Formula; Symmetry; Case; Method; Remark; Vacuum work function [eV]
GaAgSc; -; (100) surface slab, approximately 9 Å in thickness, {11-20}-oriented in the parent hexagonal frame, gold in place of the outermost silver; HSE03; -; 4.49
InCuPdTi; #216; (110) slab, 6.7 Å thick layer; r²SCAN; -; 4.43
Al₄CoRh₅; #123; (110) slab, 4.2 Å thick layer; N12; -; 4.56
SnPtSc₂; -; (110) surface slab, thickness: approx. 9 Å, indexing: ordered cell, substitution: Zr for outermost Sc; r²SCAN; -; 3.89
CuZrGe; #129; (001) slab, 6.7 Å thick layer; BEEF-vdW; -; 3.71
NiCo₂Ir; -; (112̄0) surface slab, thickness ≈ 8 Å, Pt substituted for the outermost Co; GGA-PBEsol; doubtful: the cells may differ in a second way, such as a distortion that only some of them made, so their differences needn't come from the stated change; 4.98
PdCoV₂; #123; (110) slab, 7.4 Å thick layer; r²SCAN; -; 4.30
HfCrSi; Pnma; (100) surface, 13.3 Å film; GGA-PBEsol; -; 3.35
ZnYMgCa; #99; (110) slab, 7.6 Å thick layer; LDA; -; 3.30
Au₂BaP₄; #70; (100) slab, 6.5 Å thick layer; GGA-PBEsol; -; 4.21
Al₂Mo₃W₃; #155; (101̄0) slab, 4.0 Å thick layer; r²SCAN; -; 4.27
Ni4GeSi; Pmn21; (100) surface, 3.7 Å film; r²SCAN; -; 4.80
Mn₂SrC₂; #139; (100) slab, 7.1 Å thick layer; GGA-PBEsol; -; 3.74
YScAgCu; -; (110) film, about 10 Å thick, with La for the outermost Y; HSE; -; 3.04
ZnNiRhHf; #119; (100) slab, 10.1 Å thick layer; optB86b-vdW; -; 4.45
SnPtMg₂; #194; (112̄0) slab, 11.5 Å thick layer; GGA-PBEsol; -; 4.13